DFT results

Meep, on r²SCAN with the gap of HSE06 run on MgTi10WO24 (space group No. 71) finished: WGP extinction ratio at λ = 248 nm = 41.5 dB, wire grid polariser transmission at 248 nm = 35 %